First-principles data

With RPBE//rev-vdW-DF2, we obtain for the surface reaction MoOCl<sub>4</sub>_ads → MoCl<sub>4</sub>_ads + O_ads on Mo(321) with 10.8 × 10¹⁴ cm⁻² of preadsorbed H (in-plane cell area 1.11 nm²) (remark: the barrier may be too high, as the path starts above the reactants' lowest state; the layer rearranges into a higher form than its reference, and a lower one may exist; the clean surface's value is doubtful; further bonds break past the saddle) an E<sub>TS</sub>(covered) − E<sub>TS</sub>(clean), both relative to the gas phase of 2.21 eV. Calculations on the reaction Ru(EtCp)(dmpd)* → Ru(dmpd)* + (EtCp)* on Ru(0001) precovered with 5.0 O per nm² (1.59 nm² cell, dmpd: 2,4-dimethylpentadienyl) with optB88-vdW//rev-vdW-DF2 (remark: the same calculation in rev-vdW-DF2 missed its lab check on clean surfaces' barriers; the saddle is mainly another motion than the bond's breaking; the clean surface's value is doubtful) yield an E<sub>TS</sub>(covered) − E<sub>TS</sub>(clean), both relative to the gas phase of 0.71 eV. With rev-vdW-DF2, we obtain for the reaction Rh(acac)(cod)* → Rh(acac)* + cod* on Rh(111) precovered with 3.8 NH per nm² (1.57 nm² cell, acac: acetylacetonate, cod: 1,5-cyclooctadiene) (remark: this method missed its lab check on clean surfaces' barriers; the clean surface's value is doubtful; DFT didn't follow the whole path) an E<sub>TS</sub>(covered) − E<sub>TS</sub>(clean), both relative to the gas phase of 1.33 eV. Calculations on the reaction Ir(EtCp)(cod)* + O* → Ir(cyclo[C(CHCH3)CHCHCHCH])(cod)* + OH* on Ir(111) precovered with 5.0 O per nm² (1.61 nm² cell, cod: 1,5-cyclooctadiene) with rev-vdW-DF2 (remark: this method missed its lab check on clean surfaces' barriers; the clean surface's cell may differ in width) yield an E<sub>TS</sub>(covered) − E<sub>TS</sub>(clean), both relative to the gas phase of -0.03 eV.